When PrCuTe2 (P2_1/c, #14) is calculated with GGA-PBE, the ρ_calc is 6.85 g/cc and the decomposition energy ΔE_d (compound minus competing phases) is 33 meV per atom.
When CoFe2CrO6 (R32, #155) is calculated with r2SCAN+U, the formation energy is -1.71 eV/atom.
When KVMoO6 (Pnma, #62) is calculated with G0W0 with the Bethe-Salpeter equation (from r2SCAN), the calculated G0W0+BSE optical gap is 3.10 eV, the lowest direct exciton energy (G0W0+BSE) is 3.12 eV and the calculated binding energy of the exciton associated with the optical gap is 2.04 eV.
When Fe5TiNbO12 (R3, #146) is calculated with r2SCAN+rVV10, the cell volume per atom is 10.7 Å³/atom.
When (Se8IBr)(IBr) (P1, #1) is calculated with optB86b-vdW, the ρ_calc is 5.01 g/cc and the decomposition energy ΔE_d (compound minus competing phases) is 37 meV per atom.
When Ti2NiP2 (Pmn21) is calculated with GGA-PBEsol, the formation energy is -1.17 eV/atom.
We ran r2SCAN meta-GGA on LuCoGa5 (P4/mmm, #123) and found that its shear modulus is 61.1 GPa and its elastic modulus (E) is 153 GPa.
We ran r2SCAN meta-GGA on SrReO3 (Pnma, #62) and found that its weak magnetic polarization (μ0M) is 0 mT.
We ran GGA-PBE on VMn (Pm-3m, #221) and found that its incompressibility is 243 GPa.
When delta-titanium nitride is calculated with GGA-PBE, the formation energy is -1.71 eV/atom. Experimentally, TiN (Fm-3m) has a formation enthalpy of -336 kJ/mol (NaCl type, 298 K).
When RbHSO4 (rubidium hydrogen sulfate) (P1, #1) is calculated with rev-vdW-DF2, the net magnetic moment μ is 0.00 μ_B/atom.
When LiLuS2 (P-3m1, #164) is calculated with r2SCAN+rVV10, the formation energy is -2.06 eV/atom.